DFT results

DFT (r2SCAN) gives CaCu<sub>2</sub>In (space group #51) an E<sub>f</sub> of -0.28 eV per atom.

WC predicts that Zr<sub>4</sub>NiGa (space group #97) (remark: doubtful: it includes the strain energy of another functional's geometry) has an E<sub>f</sub> of -0.39 eV per atom.

r²SCAN+SOC gives Ta<sub>2</sub>GaC (space group #160) an E<sub>f</sub> of -0.61 eV per atom.

DFT-LDA predicts that RuPt2Al4 (space group R-3m) (remark: doubtful: it includes the strain energy of another functional's geometry) has an E<sub>f</sub> of -0.96 eV per atom.

PET-OMAD-S (machine-learned potential) predicts that ordered Hg<sub>0.75</sub>Mg<sub>0.25</sub>S (space group #215) has an E<sub>f</sub> of -0.49 eV per atom.

hybrid DFT (HSE06) predicts that PdRh3 (space group P-6m2) (remark: doubtful: it includes the strain energy of another functional's geometry) has an E<sub>f</sub> of 0.13 eV per atom.

r²SCAN+rVV10+SOC predicts that Mg<sub>4</sub>Cl<sub>3</sub>FAt<sub>4</sub> (space group #121) has an E<sub>f</sub> of -1.42 eV per atom.

PET-OMat-S (machine-learned potential) gives RhCo4 (space group R-3m) an E<sub>f</sub> of 0.07 eV per atom.

DFT-LDA gives LuYO<sub>3</sub> (space group #10) an E<sub>f</sub> of -3.93 eV per atom.

DFT-LDA gives Cu<sub>3</sub>Ni (space group #194) (remark: doubtful: it includes the strain energy of another functional's geometry) an E<sub>f</sub> of 0.03 eV per atom.

DFT (r2SCAN) gives TiSiTaC<sub>3</sub> (space group #44) an E<sub>f</sub> of -0.27 eV per atom.

hybrid DFT (HSE06) predicts that Au<sub>2</sub>SnCuIn<sub>2</sub> (space group #5) (remark: doubtful: it includes the strain energy of another functional's geometry) has an E<sub>f</sub> of -0.04 eV per atom.

DFT-LDA gives Cs<sub>3</sub>AgAuCl<sub>2</sub>Br<sub>3</sub> (space group #107) an E<sub>f</sub> of -1.35 eV per atom.

hybrid DFT (HSE06) predicts that Ba3PtAu2Sb3 (space group R32) has an E<sub>f</sub> of -1.06 eV per atom.

DFT (PBEsol) gives SrCaAu2Ga2 (space group P-3m1) an E<sub>f</sub> of -0.69 eV per atom.

DFT (PBEsol) gives Ga2BN2P (space group Imm2) an E<sub>f</sub> of -0.48 eV per atom.

DFT-LDA predicts that Sn<sub>2</sub>PbSi (space group #122) (remark: doubtful: it includes the strain energy of another functional's geometry) has an E<sub>f</sub> of 0.18 eV per atom.

DFT (r2SCAN) predicts that ordered Ta<sub>1.5</sub>Nb<sub>1.5</sub>Ir (space group #155) has an E<sub>f</sub> of -0.51 eV per atom.

AM05 gives TiAgCu (space group I4mm) an E<sub>f</sub> of 0.00 eV per atom.

DFT (PBEsol) gives Ba2AuO2Br (space group R-3m) an E<sub>f</sub> of -2.09 eV per atom.

DFT (PBEsol) predicts that ordered LaSb<sub>0.5</sub>As<sub>0.5</sub> (space group #166) has an E<sub>f</sub> of -1.38 eV per atom.

RPA@PBEsol predicts that ZnSc2O (space group R3m) (remark: doubtful: it includes the strain energy of another functional's geometry) has an E<sub>f</sub> of -1.56 eV per atom.

DFT-LDA gives Hf2ZnN (space group R-3m) an E<sub>f</sub> of -1.20 eV per atom.

DFT (PBEsol) gives RbAlAsH (space group #156) an E<sub>f</sub> of -0.45 eV per atom.